First-principles data

Q: What does r2SCAN meta-GGA give for Zr6Ru5Al7 (space group P63/mcm)?
A: The ΔEf is -0.74 eV atom⁻¹.

Q: What does r2SCAN meta-GGA give for Ca2NiP2Pt (space group Pmc2_1, No. 26)?
A: The ΔEf is -1.15 eV atom⁻¹.

Task: estimate the r2SCAN+rVV10 result for Cl2HLa (space group P6_3/mmc, No. 194).
Answer: ΔEf -2.17 eV atom⁻¹

Task: estimate the r2SCAN meta-GGA result for Al2LaY (space group Fm-3m, No. 225).
Answer: ΔEf -0.40 eV atom⁻¹

Q: What does r2SCAN meta-GGA give for KEuMnH6 (space group F-43m)?
A: The ΔEf is -0.34 eV atom⁻¹.

Q: What does r2SCAN meta-GGA give for Ge3Sr2Zn5 (space group P4mm, No. 99)?
A: The ΔEf is -0.42 eV atom⁻¹.

Q: What does r2SCAN meta-GGA give for Mg2PtZn6 (space group P-3m1, No. 164)?
A: The ΔEf is -0.25 eV atom⁻¹.

Task: estimate the r2SCAN+rVV10 result for C10H12FNO3 (space group P2_1, No. 4).
Answer: ΔEf -0.40 eV atom⁻¹

Q: What does r2SCAN meta-GGA give for CrRhV4 (space group Cmmm, No. 65)?
A: The ΔEf is -0.21 eV atom⁻¹.

Q: What does r2SCAN meta-GGA give for V2Ru2SbAs (space group Pm)?
A: The ΔEf is -0.37 eV atom⁻¹.

Task: estimate the r2SCAN meta-GGA result for Y3Ru2Ge2 (space group Pbcm).
Answer: ΔEf -0.75 eV atom⁻¹

Task: estimate the r2SCAN meta-GGA result for CaMgRh (space group Pnma).
Answer: ΔEf -0.40 eV atom⁻¹

Task: estimate the r2SCAN meta-GGA result for Pd3Ta2 (space group I4/mmm, No. 139).
Answer: ΔEf -0.31 eV atom⁻¹

Task: estimate the r2SCAN+rVV10 result for Fr2MnTe2 (space group Ibam, No. 72).
Answer: ΔEf -1.06 eV atom⁻¹

Task: estimate the r2SCAN meta-GGA result for Al2AuPd (space group P4/mmm, No. 123).
Answer: ΔEf -0.60 eV atom⁻¹

Q: What does r2SCAN+rVV10 give for Bi2PoSe2 (space group R3m)?
A: The ΔEf is -0.36 eV atom⁻¹.

Q: What does r2SCAN meta-GGA give for Mn9ScTi2 (space group R-3m, No. 166)?
A: The ΔEf is -0.03 eV atom⁻¹.

Q: What does r2SCAN meta-GGA give for ordered Mg0.8Zn0.2Au (space group P4/mmm, No. 123)?
A: The ΔEf is -0.54 eV atom⁻¹.

Q: What does r2SCAN meta-GGA give for CaCo2La (space group Amm2, No. 38)?
A: The ΔEf is 0.12 eV atom⁻¹.

Q: What does r2SCAN meta-GGA give for La2NiPdSb2 (space group P-6m2, No. 187)?
A: The ΔEf is -1.10 eV atom⁻¹.

Q: What does r2SCAN meta-GGA give for IrNiW2 (space group Pmmm, No. 47)?
A: The ΔEf is -0.09 eV atom⁻¹.

Task: estimate the r2SCAN meta-GGA result for In3Nb2Ti3 (space group Immm, No. 71).
Answer: ΔEf -0.17 eV atom⁻¹

Q: What does r2SCAN+rVV10 give for Y2ZnBi4 (space group P-4m2)?
A: The ΔEf is -0.59 eV atom⁻¹.

Q: What does r2SCAN+rVV10 give for H10O8S (space group P-42_1c, No. 114)?
A: The ΔEf is -1.15 eV atom⁻¹.

Task: estimate the r2SCAN meta-GGA result for C3NO2Ti6 (space group C2/m, No. 12).
Answer: ΔEf -1.81 eV atom⁻¹

Task: estimate the r2SCAN meta-GGA result for Al5Ca4Si6 (space group Cmc2_1, No. 36).
Answer: ΔEf -0.35 eV atom⁻¹

Task: estimate the r2SCAN+U result for sanguite (Cl3CuK).
Answer: ΔEf -1.36 eV atom⁻¹
As measured, it has a formation enthalpy of -667 kJ/mol (single crystal, 298.15 K).

Q: What does r2SCAN meta-GGA give for As4Pd3Sr2Ti (space group P-4m2, No. 115)?
A: The ΔEf is -0.92 eV atom⁻¹.

Task: estimate the r2SCAN meta-GGA result for Ga3Sr3Zn8 (space group C2/m, No. 12).
Answer: ΔEf -0.29 eV atom⁻¹

Task: estimate the r2SCAN+rVV10 result for BrHITl (space group R3m, No. 160).
Answer: ΔEf -0.40 eV atom⁻¹

Q: What does r2SCAN+rVV10 give for AgGa5Te8 (space group P-42m, No. 111)?
A: The ΔEf is -0.35 eV atom⁻¹.

Task: estimate the r2SCAN meta-GGA result for BaPd4Ge4 (space group I4/m).
Answer: ΔEf -0.50 eV atom⁻¹